WS2 (tungsten disulfide), nanosheet, bilayer, one layer rotated by 180°, S at the hollow site
functional: PBE+D3(BJ)
electron affinity: 3.81 eV

MoSe2 (molybdenum diselenide), nanosheet, bilayer, one layer rotated by 180°, Se at the hollow site
functional: HSE06@PBE
electron affinity: 3.55 eV

MoSeTe, sheet, two layers, parallel, Te over a hollow
functional: rev-vdW-DF2
remark: doubtful
electron affinity: 5.02 eV

Bi2Se2Te, sheet, two layers, parallel, Se over Se
functional: HSE06@PBE
electron affinity: 4.51 eV

ScSbSeTe2, nanosheet, bilayer, 0° twist, Se atop Te
functional: PBE+D3(BJ)
remark: doubtful
electron affinity: 5.17 eV

WSe2 (tungsten diselenide), nanosheet, bilayer, one layer rotated by 180°, Se directly above W
functional: LDA
electron affinity: 3.94 eV

WSSe, nanosheet, bilayer, 0° twist, Se atop S
functional: PBE+D3(BJ)
remark: doubtful
electron affinity: 4.68 eV

InGaS2, nanosheet, parallel bilayer, S-on-S stacking
functional: HSE06@PBE
remark: doubtful
electron affinity: 4.52 eV

SnS2 (tin disulfide), nanosheet, bilayer, parallel stacking, S above subsurface S
functional: LDA
electron affinity: 5.54 eV

InTe (indium monotelluride), nanosheet, parallel bilayer, Te-on-Te stacking
functional: PBE+D3(BJ)
electron affinity: 3.97 eV

WSeTe, nanosheet, bilayer, one layer rotated by 180°, Se at the hollow site
functional: optB86b-vdW
remark: doubtful
electron affinity: 3.35 eV

SnSiCS, nanosheet, parallel bilayer, Sn-on-Sn stacking
functional: PBE+D3(BJ)
remark: doubtful
electron affinity: 3.54 eV

BiSbSe2Te, nanosheet, bilayer, 0° twist, Se atop Te
functional: HSE06
remark: doubtful: the result may have an error that comes from the set-up or the analysis
electron affinity: 4.78 eV

InS (indium monosulfide), nanosheet, bilayer, one layer rotated by 180°, S at the hollow site
functional: PBE0@PBE
electron affinity: 4.16 eV

MoSSe, sheet
functional: HSE06
remark: doubtful
electron affinity: 3.43 eV

Bi2Te2S, nanosheet
functional: PBE+D3(BJ)
electron affinity: 4.39 eV

PtSSe, nanosheet
functional: PBE+D3(BJ)
remark: doubtful
electron affinity: 4.82 eV

BiSbTe3, nanosheet, bilayer, 180° twist, Te above subsurface Te
functional: PBE+D3(BJ)
remark: doubtful
electron affinity: 4.26 eV

CdBr2 (cadmium bromide), nanosheet, bilayer, parallel stacking, Br above subsurface Br
functional: rev-vdW-DF2
electron affinity: 4.43 eV

GeC (germanium carbide), nanosheet, bilayer, one layer rotated by 180°, C directly above Ge
functional: revTPSS
electron affinity: 2.93 eV

GeScSbSe4, sheet, two layers, parallel, Se over Se
functional: PBE+D3(BJ)
remark: doubtful
electron affinity: 4.85 eV

SnSe2 (tin diselenide), nanosheet, parallel bilayer, Se-on-Se stacking
functional: r2SCAN
electron affinity: 5.26 eV

InAlO3, nanosheet
functional: r²SCAN+D4
remark: doubtful
electron affinity: 7.35 eV

In2SeS, nanosheet, bilayer, one layer rotated by 180°, Se at the hollow site
functional: HSE06@PBE
remark: doubtful
electron affinity: 4.67 eV

MoTe2, sheet, two layers, parallel, Te over Te
functional: rev-vdW-DF2
electron affinity: 4.02 eV

InGaSe2, nanosheet, double layer, interlayer rotation 180°, Se–Se eclipsed across the interface
functional: PBE+D3
remark: doubtful
electron affinity: 4.71 eV

WTe2 (tungsten ditelluride), nanosheet, parallel-stacked bilayer with Te in the hollow position
functional: HSE06
remark: doubtful
electron affinity: 3.41 eV

GaS (gallium(II) sulfide), nanosheet
functional: HSE06@PBE
electron affinity: 3.48 eV

TiSe2 (titanium diselenide), nanosheet
functional: PBE+D3(BJ)
electron affinity: 5.56 eV

InGaSSe, nanosheet
functional: r²SCAN+D3(BJ)
remark: doubtful
electron affinity: 4.37 eV

PbCl2 (lead chloride), nanosheet
functional: r2SCAN
electron affinity: 4.12 eV

Ga2TeSe, nanosheet, bilayer, one layer rotated by 180°, Se directly above Ga
functional: HSE06@PBE
remark: doubtful
electron affinity: 3.58 eV